DFT results

A Cl atom (in CH3AlCl; bonded to Al; accepting an H bond from O) of the adsorbed product of the step O-H* + AlMe2Cl → O-AlMeCl* + CH4 on α-cristobalite SiO2(101) with 4.9 single silanols per nm² (coverage 0.61 per nm²) was studied in PBEsol ΔSCF on r2SCAN+rVV10 geometries (remark: not checked against measurements; the product may have lower forms), where its core-level Cl 2p3/2 binding-energy shift (relative to Cl bonded to Al in gaseous AlMe2Cl) equals -0.49 eV.
A Cl atom (bonded to Sn; Cl-Sn 2.34 Å; one of 2 alike) of intact adsorbed SnCl4 on amorphous Al$_2$O$_3$ surface with OH at an areal density of 7.2 nm⁻² (coverage 0.90 per nm²) was studied in HSE06 ΔSCF on r2SCAN+rVV10 geometries (remark: not checked against measurements; one small patch, and a learned potential made the glass; the surface is metastable, as it has a lower form), where its Cl 2p3/2 core-electron binding energy shift (ΔCEBE) relative to Cl bound to Sn in an isolated SnCl$_4$ molecule equals -2.84 eV.
A Cl atom (in Cl4Si2; bonded to Si, and to Ru of the surface; Cl-Si 2.13 Å, Cl-surface Ru 2.55 Å) of reacted Si2Cl6 (split into Cl4Si2 (on O and Ru) and 2 × Cl (on Ru)) on (0001) face of ruthenium with 25% of its hcp hollows filled by oxygen in a 2×2 superstructure (coverage 0.99 per nm²) was studied in PBEsol ΔSCF on r2SCAN+rVV10 geometries (remark: not checked against measurements; other products may be lower), where its Cl 2p3/2 binding energy shift relative to Cl bonded to Si in gas-phase Si$_2$Cl$_6$ (work function of the adsorbate-free surface added) equals -1.62 eV.
Within PBEsol ΔSCF on r2SCAN+rVV10 geometries, a Cl atom (bonded to Mo, and to Hf of the surface; accepting an H bond from O) of intact adsorbed MoOCl4 on amorphous HfO$_2$ surface with OH at an areal density of 6.7 nm⁻² (coverage 0.84 per nm²) (remark: not checked against measurements; one small patch, and a learned potential made the glass; at best metastable, as a reacted form is lower; a bond of the surface opens) is found to have a Cl 2p3/2 core-electron binding energy shift (ΔCEBE) relative to Cl bound to Mo in an isolated MoOCl$_4$ molecule of -2.56 eV.
Within RPBE ΔSCF on r2SCAN+rVV10 geometries, a Cl atom (in Cl3MoO; bonded to Mo) of reacted MoOCl4 (split into Cl3MoO (on Ir) and Cl (on Ir)) on bare Ir(111) slab (coverage 0.98 per nm²) (remark: not checked against measurements; other products may be lower; a charge-transfer final state, so the main line may lie higher) is found to have a Cl 2p3/2 binding energy shift relative to Cl bonded to Mo in gas-phase MoOCl$_4$ (work function of the adsorbate-free surface added) of -2.29 eV.